{"compound": "ordered CoTeCl0.5Br0.5", "space_group": "Pmm2, orthorhombic", "system": "neutral Te_Co defect (next to 2 Br and 4 Te), relative to the pure elements, supercell of 24 atoms", "method": "r2SCAN+rVV10", "formation energy E_f [eV]": 1.5}